Ag2Cu2BiSb in P-4m2 by PBEsol+D3(BJ) (remark: doubtful: it includes the strain energy of another functional's geometry) => ΔH_mix relative to AgCuSb (F-43m) and AgCuBi (F-43m) 0.806 meV/atom